First-principles data

HSE06+D3 gives ordered AlSb0.5P0.5 [I-42d] a formation energy from the elements of -0.4 eV atom⁻¹.
r2SCAN+rVV10 predicts that Ag1 As1 P1 Pr1 [Pnma] has a formation energy from the elements of -0.9 eV atom⁻¹.